Calculated properties

| Formula | Symmetry | Theory | Theoretical E_g^dir [eV] |
|---|---|---|---|
| Cs2O3(ClO4) | Imm2 | r2SCAN | 2.80 |